Calculated properties

formula; symmetry; case; method; remark; result
NbSi₂; #180; Cr impurity, element-rich limits at μi = μi(pure element) or where a vacancy formation energy reaches zero, other compounds neglected; r2SCAN; "this method missed its lab check; this route is in doubt"; "Nb-rich equilibrium activation enthalpy of diffusion via V_Nb, with its most stable site as the zero of energy 9.24 eV; equilibrium activation energy Q for diffusion via Nb vacancies in the Si-rich limit, measured from its lowest-energy site 7.11 eV"
Nb₂N; #162; Zr impurity, element-rich limits at μi = μi(pure element) or where a vacancy formation energy reaches zero, other compounds neglected; PBEsol on r²SCAN geometries; the same calculation in r2SCAN missed its lab check; "Nb-rich equilibrium activation enthalpy of diffusion via V_Nb, with its most stable site as the zero of energy 6.35 eV; equilibrium activation energy Q for diffusion via Nb vacancies in the N-rich limit, measured from its lowest-energy site 4.75 eV"